According to r2SCAN, PbGaSbO6 (space group P-31c) has a formation energy relative to the convex hull of 22 meV atom⁻¹, a cohesive energy per atom of 4.30 eV/atom, a volumetric mass density of 7.78 g/cc and a heat of formation with spin-orbit effects included of -1.463 eV/atom.